{"compound": "gas-phase reaction IrCp(CO)(CNMe) → IrCp(CNMe) + CO", "system": "CNMe: methyl isocyanide", "method": "PBE0-D3(BJ)", "d_reactant(Ir-C), leaving ligand [Å]": 1.831, "total Wiberg-Mayer bond order to the leaving ligand": 1.18, "inverse compliance constant of the breaking bond [N/m]": 453, "q_Bader(LG), reactant (LG = leaving group) [e]": -0.22, "vertical electronic dissociation energy (unrelaxed fragments) [kJ mol⁻¹]": 336}